Relaxed structures from a DFT study of the reaction O-H* + O-La(C5H5)2* → (O)2La(C5H5)* + CpH (later ligand exchange; following O-H* + LaCp3 → O-La(C5H5)2* + CpH; the grafted La is bonded to one O and two OH of the surface) on amorphous SiO2 with 4.1 OH per nm²

They can include metastable forms, forms that only their symmetry keeps from distorting, and reference structures, such as a clean host or a free molecule. Many lattices were held, and may come from another functional. Learned potentials proposed many of the starting structures, and made any amorphous part.

A slab (5 C, 15 H, 1 La, 60 O and 29 Si atoms), relaxed in r2SCAN+rVV10 with the first 34 atoms held:
110
Lattice="12.0481 0 0 -0.1842 12.0409 0 0 0 27.5" pbc="T T F"
H 6.495 8.504 6
H 1.397 2.37 6.221
H 5.891 4.253 6.189
H 11.44 11.547 6.236
O 0.269 11.59 6.618
O 0.771 2.226 6.933
O 8.161 3.645 7.092
H 10.634 4.226 7.212
Si 6.606 3.958 7.436
Si 6.571 8.685 7.449
Si 0.771 0.764 7.654
O 7.192 10.182 7.744
H 2.94 4.14 7.884
Si 9.444 3.98 8.027
O 5.941 2.668 8.148
O 7.549 7.546 8.092
O 5.076 8.57 8.086
O 2.237 0.405 8.21
O 6.488 5.182 8.481
O 9.145 0.083 8.704
O 11.695 0.874 8.784
O 9.067 5.368 8.81
O 3.884 10.753 8.875
O 9.703 2.679 8.951
Si 7.654 6.183 8.968
Si 7.948 10.878 9
Si 3.326 0.06 9.346
Si 10.2 1.178 9.301
Si 4.285 9.267 9.312
O 8.806 9.659 9.647
O 2.968 8.441 9.835
O 6.863 11.426 10.101
O 5.329 9.28 10.562
O 2.308 11.819 10.685
Si 3.016 4.297 9.331
O 3.009 5.891 9.478
O 4.471 1.163 9.658
Si 5.361 2.513 9.664
O 4.388 3.749 9.992
O 1.81 3.576 10.144
O 7.292 6.474 10.509
Si 2.852 7.025 10.59
O 6.537 2.598 10.79
O 10.362 1.11 10.9
Si 9.179 9.463 11.217
O 1.422 6.791 11.315
O 10.662 10.001 11.486
O 11.737 3.309 11.556
O 4.141 7.041 11.59
Si 1.311 3.32 11.668
O 9.001 7.955 11.738
Si 7.099 11.501 11.708
O 9.037 3.178 11.753
Si 10.461 2.391 11.898
Si 4.978 8.404 11.926
O 7.997 0.856 12.05
Si 7.612 2.428 11.989
Si 7.66 7.064 11.961
Si 1.997 0.283 12.133
O 8.143 10.339 12.112
O 1.941 1.914 12.219
O 0.312 11.794 12.345
O 6.416 7.968 12.53
O 1.75 4.564 12.636
O 5.851 11.387 12.733
Si 1.204 6.105 12.783
Si 11.453 10.547 12.777
O 4.016 9.272 12.889
O 7.948 5.901 13.011
O 0.291 9.312 13.292
O 2.733 11.615 13.264
O 10.766 1.799 13.371
O 11.758 6.091 13.389
O 7.068 2.752 13.482
O 1.988 7.165 13.756
O 10.396 11.174 13.885
Si 3.363 10.29 13.972
H 7.732 10.028 14.158
Si 10.314 0.649 14.392
Si 8.647 5.585 14.444
Si 1.157 8.441 14.37
Si 5.947 11.34 14.392
O 9.349 4.172 14.527
Si 7.422 1.913 14.843
O 9.699 6.79 14.811
O 8.823 1.051 14.857
O 2.273 9.499 14.888
O 7.161 10.378 14.852
O 4.54 10.787 14.948
O 6.279 0.786 15.001
Si 11.295 6.439 14.958
O 0.071 7.815 15.388
O 7.461 5.538 15.605
O 11.277 0.985 15.698
H 6.9 6.305 15.744
H 7.248 3.81 16.02
O 11.585 5.255 15.974
O 7.492 2.869 16.152
H 11.39 0.331 16.394
La 10.383 3.401 16.409
H 9.572 0.902 18.709
H 0.164 1.462 18.731
C 10.021 1.885 18.799
C 11.404 2.179 18.808
C 9.317 3.098 18.97
H 8.241 3.203 19.017
C 11.556 3.572 18.977
H 0.444 4.114 19.015
C 10.267 4.141 19.077
H 10.049 5.192 19.225

A slab (5 C, 15 H, 1 La, 60 O and 29 Si atoms), relaxed in r2SCAN+rVV10 with the first 34 atoms held:
110
Lattice="12.0481 0 0 -0.1842 12.0409 0 0 0 27.5" pbc="T T F"
H 6.495 8.504 6
H 1.397 2.37 6.221
H 5.891 4.253 6.189
H 11.44 11.547 6.236
O 0.269 11.59 6.618
O 0.771 2.226 6.933
O 8.161 3.645 7.092
H 10.634 4.226 7.212
Si 6.606 3.958 7.436
Si 6.571 8.685 7.449
Si 0.771 0.764 7.654
O 7.192 10.182 7.744
H 2.94 4.14 7.884
Si 9.444 3.98 8.027
O 5.941 2.668 8.148
O 7.549 7.546 8.092
O 5.076 8.57 8.086
O 2.237 0.405 8.21
O 6.488 5.182 8.481
O 9.145 0.083 8.704
O 11.695 0.874 8.784
O 9.067 5.368 8.81
O 3.884 10.753 8.875
O 9.703 2.679 8.951
Si 7.654 6.183 8.968
Si 7.948 10.878 9
Si 3.326 0.06 9.346
Si 10.2 1.178 9.301
Si 4.285 9.267 9.312
O 8.806 9.659 9.647
O 2.968 8.441 9.835
O 6.863 11.426 10.101
O 5.329 9.28 10.562
O 2.308 11.819 10.685
Si 3.006 4.301 9.327
O 3.023 5.896 9.448
O 4.472 1.162 9.661
Si 5.354 2.52 9.661
O 4.371 3.744 9.991
O 1.793 3.601 10.15
O 7.33 6.427 10.535
Si 2.862 7.018 10.571
O 6.525 2.637 10.788
O 10.357 1.108 10.906
Si 9.19 9.47 11.219
O 1.421 6.782 11.268
O 10.67 10.021 11.493
O 11.73 3.284 11.571
O 4.147 7.025 11.573
Si 1.304 3.324 11.673
O 9.005 7.963 11.724
Si 7.106 11.498 11.703
O 9.03 3.199 11.779
Si 10.442 2.386 11.902
Si 4.974 8.394 11.914
O 7.985 0.871 11.986
Si 7.599 2.436 11.978
Si 7.67 7.063 11.982
Si 2.013 0.292 12.136
O 8.178 10.368 12.119
O 1.958 1.925 12.217
O 0.322 11.818 12.351
O 6.42 7.994 12.497
O 1.698 4.577 12.646
Si 1.172 6.128 12.741
O 5.871 11.367 12.74
O 3.984 9.262 12.85
Si 11.474 10.559 12.781
O 7.955 6.006 13.151
O 11.701 6.2 13.284
O 0.304 9.315 13.283
O 2.746 11.616 13.267
O 10.673 1.854 13.42
O 7.078 2.712 13.489
O 1.982 7.16 13.716
O 10.457 11.194 13.921
Si 3.353 10.265 13.954
H 7.905 10.249 14.311
Si 10.257 0.65 14.406
Si 1.171 8.433 14.353
Si 5.927 11.27 14.393
O 8.688 0.823 14.696
Si 7.366 1.795 14.815
Si 8.281 6.311 14.751
Si 11.222 6.54 14.845
O 9.711 7.112 14.759
O 2.272 9.49 14.883
O 7.106 10.249 14.854
O 4.54 10.689 14.946
O 6.187 0.722 15.005
H 7.047 8.172 15.186
O 7.131 7.236 15.409
O 0.112 7.796 15.385
O 8.435 4.943 15.555
O 11.393 5.238 15.739
O 11.046 1.091 15.789
H 7.624 3.764 15.831
O 7.569 2.757 16.084
H 11.164 0.448 16.496
La 10.126 3.604 16.523
H 0.089 1.908 18.811
C 11.284 2.57 18.901
H 9.547 1.167 18.95
C 9.926 2.181 18.976
C 11.343 3.978 18.999
H 0.192 4.584 18.97
C 9.146 3.348 19.122
C 10.02 4.46 19.135
H 8.067 3.384 19.202
H 9.729 5.499 19.237

A slab (5 C, 15 H, 1 La, 60 O and 29 Si atoms), relaxed in r2SCAN+rVV10 with the first 34 atoms held:
110
Lattice="12.0481 0 0 -0.1842 12.0409 0 0 0 27.5" pbc="T T F"
H 6.495 8.504 6
H 1.397 2.37 6.221
H 5.891 4.253 6.189
H 11.44 11.547 6.236
O 0.269 11.59 6.618
O 0.771 2.226 6.933
O 8.161 3.645 7.092
H 10.634 4.226 7.212
Si 6.606 3.958 7.436
Si 6.571 8.685 7.449
Si 0.771 0.764 7.654
O 7.192 10.182 7.744
H 2.94 4.14 7.884
Si 9.444 3.98 8.027
O 5.941 2.668 8.148
O 7.549 7.546 8.092
O 5.076 8.57 8.086
O 2.237 0.405 8.21
O 6.488 5.182 8.481
O 9.145 0.083 8.704
O 11.695 0.874 8.784
O 9.067 5.368 8.81
O 3.884 10.753 8.875
O 9.703 2.679 8.951
Si 7.654 6.183 8.968
Si 7.948 10.878 9
Si 3.326 0.06 9.346
Si 10.2 1.178 9.301
Si 4.285 9.267 9.312
O 8.806 9.659 9.647
O 2.968 8.441 9.835
O 6.863 11.426 10.101
O 5.329 9.28 10.562
O 2.308 11.819 10.685
Si 3.014 4.298 9.327
O 3.026 5.894 9.447
O 4.472 1.162 9.661
Si 5.358 2.517 9.662
O 4.38 3.746 9.992
O 1.804 3.591 10.148
O 7.329 6.425 10.535
Si 2.859 7.016 10.568
O 6.533 2.62 10.786
O 10.346 1.101 10.905
Si 9.184 9.47 11.221
O 1.416 6.778 11.26
O 11.73 3.28 11.546
O 10.658 10.028 11.513
O 4.145 7.023 11.571
Si 1.303 3.32 11.668
O 9.002 7.962 11.722
Si 7.097 11.497 11.703
O 9.031 3.19 11.784
Si 10.446 2.382 11.898
Si 4.971 8.392 11.912
O 7.972 0.865 12.029
Si 7.598 2.436 11.988
Si 7.667 7.062 11.982
Si 2.009 0.285 12.138
O 8.165 10.364 12.119
O 1.95 1.919 12.22
O 0.322 11.807 12.364
O 6.418 7.994 12.494
O 1.694 4.574 12.639
Si 1.165 6.125 12.734
O 5.85 11.356 12.724
Si 11.453 10.568 12.806
O 3.979 9.255 12.85
O 7.95 6.009 13.153
O 11.696 6.189 13.282
O 0.262 9.319 13.331
O 2.742 11.61 13.271
O 10.704 1.849 13.405
O 7.063 2.745 13.486
O 1.974 7.166 13.702
O 10.44 11.228 13.939
Si 3.351 10.256 13.956
H 7.893 10.237 14.241
Si 10.268 0.69 14.437
Si 1.157 8.422 14.366
Si 5.926 11.273 14.376
O 8.727 0.974 14.777
Si 7.335 1.848 14.83
Si 8.267 6.328 14.753
Si 11.212 6.51 14.847
O 9.71 7.108 14.76
O 7.127 10.276 14.829
O 2.265 9.482 14.884
O 4.543 10.69 14.941
O 6.199 0.725 14.977
H 7.066 8.217 15.176
O 7.125 7.277 15.39
O 0.12 7.75 15.4
O 8.385 4.965 15.569
O 11.348 5.192 15.721
O 11.027 1.082 15.847
H 7.511 3.807 15.863
O 7.423 2.81 16.112
H 11.78 0.577 16.164
La 10.032 3.619 16.571
H 11.667 5.355 18.939
H 0.23 2.744 19.033
C 11.279 3.163 19.047
C 10.96 4.54 19.012
C 10.07 2.435 19.136
C 9.552 4.661 19.072
H 8.992 5.588 19.065
H 9.976 1.357 19.191
H 7.95 3.115 19.204
C 9.003 3.359 19.152
